Computed values

When a Ga atom (neighbours O at 1.86, 1.86 and 1.92 Å; nearest metal Zn at 2.69 Å; 3.05 Å from the defect) with the most spin in its sphere at an O vacancy holding one H (charge 0; as H on metal; the missing O was bonded to 3 Ga; nearest metals Ga at 2.2 Å, Ga at 2.3 Å, Ga at 2.4 Å, Ga at 2.7 Å and Zn at 3.0 Å) in amorphous Ga-Zn-O with Ga:Zn = 2:1 is calculated with HSE06 on r2SCAN geometries (remark: a learned potential made the glass; this form is never the stable one in HSE06), the s-channel spin population in the atom's projector augmented-wave sphere is 0.158 electrons, the p-electron spin moment of the atom within its PAW sphere is 0.119 electrons and the d spin density integrated over the atom's PAW sphere is 0.005 electrons.
When an H atom (neighbours Ga at 1.66 Å (which has 3 O), In at 2.17 Å (3 O), In at 2.34 Å (5 O); nearest O at 2.54 and 2.73 Å) at an O vacancy holding one H (charge 0; as H on metal; the missing O was bonded to 2 In, 1 Ga and 1 Zn; nearest metals Ga at 1.8 Å, In at 2.0 Å, In at 2.5 Å, Zn at 2.6 Å and In at 3.2 Å) in a-InGaZnO₄ (low density, 5.53 g/cc) is calculated with r2SCAN meta-GGA (remark: a learned potential made the glass; this form is never the stable one in HSE06), the s-channel spin population in the atom's projector augmented-wave sphere is 0.025 electrons.
When a Ga atom (neighbours O at 1.81, 1.88 and 1.90 Å; nearest metal Zn at 2.55 Å; 2.13 Å from the defect) with the most spin in its sphere at an O vacancy holding one H (charge 0; as H on metal; the missing O was bonded to 2 Ga and 1 Zn; nearest metals Zn at 1.6 Å, Ga at 1.9 Å, Ga at 2.1 Å, Zn at 3.1 Å and Zn at 3.5 Å) in amorphous Ga-Zn-O with Ga:Zn = 1:2 is calculated with LAK on r2SCAN geometries (remark: a learned potential made the glass; this form is never the stable one in HSE06), the s-channel spin population in the atom's projector augmented-wave sphere is 0.111 electrons, the p-electron spin moment of the atom within its PAW sphere is 0.126 electrons and the d spin density integrated over the atom's PAW sphere is 0.012 electrons.
When an H atom (neighbours Zn at 1.58 Å (which has 2 O), Ga at 1.85 Å (4 O); nearest O at 2.48 and 2.56 Å) at an O vacancy with one H 2.4 Å away (charge 0; as H on metal; the missing O was bonded to 1 Ga and 3 Zn; the metals nearest to the vacant site are Ga at 1.7 Å, Zn at 2.1 Å, Zn at 2.1 Å, Zn at 2.5 Å and Ga at 3.2 Å) in amorphous Ga-Zn oxide (Ga:Zn = 1:5) is calculated with HSE06 on r2SCAN geometries (remark: a learned potential made the glass; this form is never the stable one in HSE06), the s-channel spin population in the atom's projector augmented-wave sphere is 0.010 electrons.
When a Ga atom (neighbours O at 1.79, 1.83, 1.89 and 1.89 Å; nearest metal Ga at 3.00 Å; 4.53 Å from the defect) at an O vacancy with one H 2.2 Å away (charge 0; as H on metal; the missing O was bonded to 2 Ga and 1 Zn; the metals nearest to the vacant site are Ga at 1.8 Å, Ga at 2.0 Å, Zn at 2.4 Å, Ga at 3.1 Å and Ga at 3.1 Å) in amorphous Ga-Zn-O with Ga:Zn = 5:1 is calculated with LAK on r2SCAN geometries (remark: a learned potential made the glass; this form is never the stable one in HSE06), the s-channel spin population in the atom's projector augmented-wave sphere is 0.003 electrons, the p-electron spin moment of the atom within its PAW sphere is 0.004 electrons and the d spin density integrated over the atom's PAW sphere is 0.001 electrons.
We ran LAK on r2SCAN geometries on an In atom (neighbours O at 2.09, 2.15, 2.17, 2.18, 2.20 and 2.30 Å; nearest metal In at 3.04 Å; 4.76 Å from the defect) at an O vacancy (charge +1; the missing O was bonded to 3 Ga; nearest metals Ga at 1.6 Å, Ga at 1.8 Å, Ga at 2.1 Å, In at 3.1 Å and Ga at 3.6 Å) in amorphous In-Ga oxide (In:Ga = 1:2) (remark: a learned potential made the glass; it may ionize in a larger cell; this form is never the stable one in HSE06) and found that its s-channel spin population in the atom's projector augmented-wave sphere is 0.003 electrons, its p-electron spin moment of the atom within its PAW sphere is 0.001 electrons and its d spin density integrated over the atom's PAW sphere is 0.001 electrons.
When a Zn atom (neighbours O at 1.86, 1.94 and 1.95 Å; nearest metal In at 2.90 Å; 2.14 Å from the defect) at an O vacancy with one H 2.7 Å away (charge 0; as H on metal; the missing O was bonded to 2 In and 1 Zn; the metals nearest to the vacant site are In at 1.7 Å, Zn at 2.1 Å, In at 2.2 Å, In at 3.1 Å and Zn at 3.7 Å) in amorphous In-Zn oxide (In:Zn = 1:1) is calculated with r2SCAN meta-GGA (remark: a learned potential made the glass; this form is never the stable one in HSE06), the s-channel spin population in the atom's projector augmented-wave sphere is 0.004 electrons, the p-electron spin moment of the atom within its PAW sphere is 0.014 electrons and the d spin density integrated over the atom's PAW sphere is 0.017 electrons.
When a Ga atom (neighbours O at 1.85, 1.87 and 1.90 Å; nearest metal Zn at 2.78 Å; 1.83 Å from the defect) with the most spin in its sphere at an O vacancy holding one H (charge 0; as H on metal; the missing O was bonded to 1 In, 1 Ga and 1 Zn; nearest metals Zn at 1.7 Å, Ga at 1.8 Å, In at 2.3 Å, Zn at 3.4 Å and Zn at 3.5 Å) in amorphous In-Ga-Zn oxide (In:Ga:Zn = 5:1:6) is calculated with HSE06 on r2SCAN geometries (remark: a learned potential made the glass; it may ionize in a larger cell; this form is never the stable one in HSE06), the s-channel spin population in the atom's projector augmented-wave sphere is 0.097 electrons, the p-electron spin moment of the atom within its PAW sphere is 0.109 electrons and the d spin density integrated over the atom's PAW sphere is 0.010 electrons.
When an In atom (neighbours O at 2.13, 2.13, 2.13, 2.14, 2.25 and 2.35 Å; nearest metal Ga at 3.15 Å; 4.86 Å from the defect) at an O vacancy holding one H (charge 0; as H on metal; the missing O was bonded to 1 In and 2 Ga; nearest metals Ga at 1.7 Å, In at 1.9 Å, Ga at 2.3 Å, Ga at 3.3 Å and In at 3.4 Å) in amorphous In-Ga-O with In:Ga = 1:5 is calculated with LAK on r2SCAN geometries (remark: a learned potential made the glass; this form is never the stable one in HSE06), the s-channel spin population in the atom's projector augmented-wave sphere is 0.003 electrons, the p-electron spin moment of the atom within its PAW sphere is 0.002 electrons and the d spin density integrated over the atom's PAW sphere is 0.001 electrons.
When an O atom (neighbours Ga at 1.82 Å (which has 4 O), Ga at 1.85 Å (3 O), Zn at 1.90 Å (4 O); 3.31 Å from the defect) at an O vacancy holding one H (charge 0; as H on metal; the missing O was bonded to 3 Ga; nearest metals Ga at 1.9 Å, Ga at 2.0 Å, Ga at 2.4 Å, Zn at 2.9 Å and Zn at 3.4 Å) in amorphous Ga-Zn-O with Ga:Zn = 1:1 is calculated with r2SCAN meta-GGA (remark: a learned potential made the glass; it may ionize in a larger cell; this form is never the stable one in HSE06), the s-channel spin population in the atom's projector augmented-wave sphere is 0.011 electrons and the p-electron spin moment of the atom within its PAW sphere is 0.032 electrons.
We ran r2SCAN meta-GGA on a Ga atom (neighbours O at 1.84, 1.88, 1.88 and 1.93 Å; nearest metal Ga at 2.85 Å; 2.32 Å from the defect) at an O vacancy holding one H (charge 0; as H on metal; the missing O was bonded to 1 In and 2 Ga; nearest metals Ga at 1.8 Å, Ga at 2.3 Å, Ga at 3.1 Å, In at 3.4 Å and Ga at 3.5 Å) in non-crystalline In–Ga–Zn oxide with [In]:[Ga]:[Zn] = 1:2:1 (remark: a learned potential made the glass; this form is never the stable one in HSE06) and found that its s-channel spin population in the atom's projector augmented-wave sphere is 0.003 electrons, its p-electron spin moment of the atom within its PAW sphere is 0.002 electrons and its d spin density integrated over the atom's PAW sphere is 0.000 electrons.
When an O atom (neighbours In at 2.21 Å (which has 4 O), Zn at 2.22 Å (5 O), In at 2.33 Å (6 O), In at 2.33 Å (5 O); 2.26 Å from the defect) at an O vacancy with one H 3.1 Å away (charge 0; as H on metal; the missing O was bonded to 3 In and 1 Zn; the metals nearest to the vacant site are In at 1.8 Å, In at 2.2 Å, In at 2.2 Å, In at 3.4 Å and In at 3.5 Å) in amorphous In-Zn-O with In:Zn = 2:1 is calculated with LAK on r2SCAN geometries (remark: a learned potential made the glass; the structure isn't a minimum in HSE06; this form is never the stable one in HSE06), the s-channel spin population in the atom's projector augmented-wave sphere is 0.006 electrons and the p-electron spin moment of the atom within its PAW sphere is 0.071 electrons.
When an In atom (neighbours O at 2.09, 2.09, 2.28 and 2.34 Å; nearest metal Zn at 3.00 Å; 1.6 Å from the defect) with the most spin in its sphere at an O vacancy with one H 4.7 Å away (charge 0; as H on metal; the missing O was bonded to 1 In and 2 Zn; the metals nearest to the vacant site are In at 1.6 Å, Zn at 2.2 Å, Zn at 2.4 Å, Zn at 3.1 Å and Ga at 3.4 Å) in non-crystalline In–Ga–Zn oxide with [In]:[Ga]:[Zn] = 1:1:2 is calculated with HSE06 on r2SCAN geometries (remark: a learned potential made the glass; it may ionize in a larger cell; this form is never the stable one in HSE06), the s-channel spin population in the atom's projector augmented-wave sphere is 0.127 electrons, the p-electron spin moment of the atom within its PAW sphere is 0.068 electrons and the d spin density integrated over the atom's PAW sphere is 0.011 electrons.
We ran HSE06 on r2SCAN geometries on an O atom (neighbours Ga at 1.84 Å (which has 4 O), Ga at 1.88 Å (3 O), Ga at 2.12 Å (5 O); 2.75 Å from the defect) at an O vacancy with one H 2.2 Å away (charge 0; as H on metal; the missing O was bonded to 3 Ga; the metals nearest to the vacant site are Ga at 1.6 Å, Ga at 1.7 Å, Ga at 2.4 Å, Ga at 3.7 Å and Ga at 3.7 Å) in non-crystalline In–Ga–Zn oxide with [In]:[Ga]:[Zn] = 1:4:1 (remark: a learned potential made the glass; this form is never the stable one in HSE06) and found that its s-channel spin population in the atom's projector augmented-wave sphere is 0.004 electrons and its p-electron spin moment of the atom within its PAW sphere is 0.047 electrons.
We ran r2SCAN meta-GGA on an H atom (neighbours Zn at 1.66 Å (which has 3 O), Zn at 1.76 Å (3 O); nearest O at 2.67 and 2.84 Å) at an O vacancy holding one H (charge 0; as H on metal; the missing O was bonded to 1 Ga and 3 Zn; nearest metals Zn at 1.8 Å, Zn at 2.0 Å, Ga at 2.2 Å, Zn at 2.5 Å and Zn at 3.2 Å) in amorphous In-Ga-Zn oxide (In:Ga:Zn = 1:3:6) (remark: a learned potential made the glass; this form is never the stable one in HSE06) and found that its s-channel spin population in the atom's projector augmented-wave sphere is 0.016 electrons.
When a Zn atom (neighbours O at 1.95 and 2.05 Å; nearest metal Zn at 2.89 Å; 1.87 Å from the defect) with the most spin in its sphere at an O vacancy holding one H (charge 0; as H on metal; the missing O was bonded to 1 In and 2 Zn; nearest metals Zn at 1.9 Å, In at 2.2 Å, Zn at 2.2 Å, In at 2.8 Å and Zn at 3.1 Å) in non-crystalline In–Ga–Zn oxide with [In]:[Ga]:[Zn] = 2:1:3 is calculated with HSE06 on r2SCAN geometries (remark: a learned potential made the glass; it may ionize in a larger cell; this form is never the stable one in HSE06), the s-channel spin population in the atom's projector augmented-wave sphere is 0.173 electrons, the p-electron spin moment of the atom within its PAW sphere is 0.061 electrons and the d spin density integrated over the atom's PAW sphere is -0.002 electrons.
We ran LAK on r2SCAN geometries on a Zn atom (neighbours O at 1.87 and 1.98 Å; H at 1.75 Å; nearest metal Zn at 2.47 Å; 1.65 Å from the defect) at an O vacancy holding one H (charge 0; as H on metal; the missing O was bonded to 1 In and 3 Zn; nearest metals Zn at 1.7 Å, Zn at 2.0 Å, Zn at 2.2 Å, In at 2.7 Å and Zn at 3.2 Å) in amorphous In-Zn oxide (In:Zn = 1:5) (remark: a learned potential made the glass) and found that its s-channel spin population in the atom's projector augmented-wave sphere is 0.030 electrons, its p-electron spin moment of the atom within its PAW sphere is 0.060 electrons and its d spin density integrated over the atom's PAW sphere is 0.015 electrons.